formula & symmetry & case & theory & surface energy γ [J/m^2] \\
\hline
(11-20) Be₂HgTe₄Zn surface & P3m1 & 6.3 Å thick film & HSE & 0.17 \\
(100) Fe₃NiPt₂ surface & C2/m & 12.8 Å thick film & PET-OMat-S (machine-learned potential) & 1.49 \\